Calculated properties

crystal, symmetry, system, functional, remark, isotropic part of the ¹⁷O hyperfine tensor [MHz], electron–nuclear dipolar coupling constant T for ¹⁷O (A∥ = A_iso + 2T) [MHz], oxygen-17 quadrupole coupling constant (QCC) [MHz], site spin magnetisation (Voronoi-cell integration) [electrons]
monoclinic HfO2, P21/c, "In on Hf's site next to Lu on Hf's site, charge -1, spin 1/2, about C1 symmetry, nucleus: O with 2 Hf at 2.00 to 2.09 Å and 1 Lu at 2.15 Å, 2.83 Å from the atom with the most spin", DD-PBE0 on HSE06 geometries, this charge is never the stable one, -4.59, -4.36, 1.02, 0.024